r2SCAN meta-GGA predicts that chalcopyrite BeSnP2 has a formation energy per atom of -0.30 eV/atom.
r2SCAN+U+rVV10 gives YFeO2(AsO4) [P-1] a formation energy per atom of -2.14 eV/atom.
r2SCAN meta-GGA gives rhombohedral TiWC2 [#166] a shear modulus of 229.5 GPa and a Young's modulus of 557 GPa.
r2SCAN+rVV10 gives triclinic Cu2Fe2WS5 [#2] a ρ_calc of 5.59 g/cm3, a formation energy with respect to competing phases of 77 meV atom⁻¹, a cohesive energy per atom of 4.71 eV/atom and a total DOS at the Fermi energy of 0.19 per eV per atom.
r2SCAN meta-GGA predicts that monoclinic NbCrPt5 [#6] has a formation energy per atom of -0.53 eV/atom.
r2SCAN meta-GGA predicts that cubic LuInF6 [#225] has a formation energy per atom of -3.56 eV/atom.
r2SCAN meta-GGA predicts that tetragonal Li2VN2 [#137] has a bulk modulus B of 113 GPa.
r2SCAN+U predicts that rhombohedral NiCr2ReO6 [#148] has a ρ_calc of 6.74 g/cm3 and a formation energy with respect to competing phases of 141 meV atom⁻¹.
r2SCAN+rVV10 predicts that the (112) surface of CdSn2As2 [I41/amd] has a surface energy of 0.52 J m⁻².
r2SCAN meta-GGA predicts that the (11-1) surface of MnTc3O8 [C2/m] has a surface energy of 1.55 J m⁻².
r2SCAN meta-GGA gives tetragonal TiTe [#129] a shear modulus of 29 GPa and a Young's modulus of 69 GPa.
HSE06 hybrid DFT gives LaAl25O38 [P-6m2] a magnetic moment per atom of 0.00 μ_B/atom.
r2SCAN+U predicts that tetragonal NiScRhO5 [#139] has a ρ_calc of 4.64 g/cm3, a formation energy with respect to competing phases of 361 meV atom⁻¹ and a total DOS at the Fermi energy of 0.10 per eV per atom.
r2SCAN+rVV10 gives pyrite-type MgTe2 a formation energy per atom of -0.72 eV/atom.
DFT (PBEsol) gives YCo2Cu3 [P6/mmm] a formation energy per atom of -0.05 eV/atom.
r2SCAN meta-GGA gives tetragonal SrMo2O7 [#127] a V/N of 16.7 A^3/atom.